{"compound": "InNaSSe", "space_group": "R3m", "method": "r2SCAN+rVV10", "shear modulus G [GPa]": 31, "Young's modulus E [GPa]": 77}
{"compound": "Na4Sn2Sb2IBr", "space_group": "R3m", "system": "(0001) surface", "method": "r2SCAN+rVV10", "specific surface energy [J/m2]": 0.4}
{"compound": "C2NbZr", "space_group": "P4/nmm", "system": "spin-orbit: if heavy", "method": "anisotropic Eliashberg theory in r2SCAN", "superconducting transition temperature from anisotropic Eliashberg theory in r2SCAN, including any correction for spin-orbit coupling [K]": 17.0}
{"compound": "BaIn2P2", "space_group": "R-3m", "method": "G0W0@r2SCAN, with spin-orbit coupling where it matters, averaged at 300 K, over all directions", "average hole effective mass (G0W0) [m_0]": 0.18}